Simulation summary

We ran PBEsol on rhombohedral MgPb3SnTe5 in R3m, no. 160 ([11-20] axis strained uniaxially by -2%) and found that its volume is 31.3 Å^3/atom.
When Ta4ZnPbC2 in P-6m2 is calculated with PET-OMAD-S (machine-learned potential), the lowest zone-center optical phonon frequency (negative if imaginary) is 43.03 cm-1.
We ran TM on tetragonal Co3Pd5 in P4/mmm, no. 123 (ε_biax = -1.5% in the (001) plane) and found that its near-Fermi-level density of states (DOS, window half-width ≈ 0.2 eV) is 0.827 states/eV per atom, its DOS spin polarization near EF is -59.84 % and its largest local spin magnetic moment μ_spin is 2.029 Bohr magnetons.
We ran vdW-DF3-opt1 on trigonal Nb2SSeTe2 in P3m1, no. 156 (P3m1-ordered, unlike-pair fraction 8%) and found that its near-Fermi-level density of states (DOS, window half-width ≈ 0.4 eV) is 0.712 states/eV per atom.
When TaMn2Ga in Fm-3m is calculated with MACE-MPA-0 (machine-learned potential), the Voigt–Reuss–Hill shear modulus is 105.4 GPa, the E_VRH is 268.9 GPa, the elastic constant C11 is 290.6 GPa, the elastic constant C12 is 153.3 GPa, the elastic constant C44 is 140.6 GPa and the νH is 0.275.
When CdSe in Fm-3m (-1.5% uniaxial strain along [001]) is calculated with MACE-MPA-0 (machine-learned potential), the E(ε) − E(0) is 1.359 meV per atom and the uniaxial stress σ (positive in tension) is -1.272 GPa.
When rhombohedral AlGa2Ni4Y in R-3m, no. 166 is calculated with PBEsol, the volume is 14.0 Å^3/atom.
When tetragonal AuRh in I4_1/amd, no. 141 is calculated with PBEsol, the net magnetization is 0.44 μB/atom.
We ran TASK on triclinic Br5Cs2Li2Na in P1, no. 1 (P1 site ordering) and found that its reciprocal of the direction-averaged inverse hole effective mass is 1.948 mₑ.
When orthorhombic HgMg2SeTe2 in C222, no. 21 is calculated with HSE06, the theoretical smallest valence-to-conduction band gap at the same k-point is 1.052 eV and the reciprocal of the direction-averaged inverse hole effective mass is 0.384 mₑ.
We ran MACE-MPA-0 (machine-learned potential) on Nb3Ir2PdZnIn2 in Amm2 and found that its B0 is 167 GPa.
When MnIr2Al3 in P4/mmm (-2.4% biaxial strain in the (110) plane) is calculated with rMS-RPBEl, the net magnetization is 0.26 μB/atom.
When triclinic nitrogen (N) in P-1, no. 2 (at 1 gigapascals) is calculated with HSE06+D3(BJ), the effective mass of electrons is 1.04 mₑ.
We ran r2SCAN on tetragonal BeCN2 in I-42d, no. 122 (ε_biax = -0.75% in the (001) plane) and found that its volume is 9.3 Å^3/atom.
When orthorhombic NOSb in I2_12_12_1, no. 24 is calculated with PBEsol, the B0 is 21 GPa.
We ran SevenNet-0 (machine-learned potential) on Heusler Fe2GaTi (remark: doubtful: the cell is unstable against strain in DFT) and found that its B0 is 171 GPa.
We ran HISS on TiWS2Se2 in P-3m1 (+1% biaxial strain in the (0001) plane) and found that its theoretical band gap is 0.00 eV.
We ran v2-sregTM on L12 AlCo3 and found that its near-Fermi-level density of states (DOS, window half-width ≈ 0.2 eV) is 0.719 states/eV per atom, its average vF is 2.734 10⁵ m/s, its DOS spin polarization near EF is -73.92 % and its largest local spin magnetic moment μ_spin is 1.402 Bohr magnetons.
When hexagonal Ge2Ni3SiZr3 in P-62m, no. 189 is calculated with PBEsol, the volume is 15.0 Å^3/atom.
We ran GFN1-xTB (tight binding) on rhombohedral CSi5 in R32, no. 155 (ε_biax = -1% in the (0001) plane) and found that its volume is 17.3 Å^3/atom.
When LiO2Br in Cmcm (on the lattice of LiO2Cl) is calculated with HSE06+D3(BJ), the theoretical smallest valence-to-conduction band gap at the same k-point is 4.136 eV.
When CuAl4MnSe8 in R3m is calculated with PET-OMat-S (machine-learned potential), the formation energy from the elements is -0.69 eV atom⁻¹.
We ran GFN1-xTB (tight binding) on orthorhombic Al2Ga3P4Sb in Imm2, no. 44 (ε_biax = +1.5% in the (001) plane) and found that its E(ε) − E(0) is 2.976 meV per atom and its half-trace of the in-plane stress tensor (compression negative) is 1.357 GPa.
We ran r2SCAN on triclinic InLi2SScSe3 in P1, no. 1 (at the lattice parameters of Li2InAlSSe3) and found that its theoretical smallest valence-to-conduction band gap at the same k-point is 3.045 eV.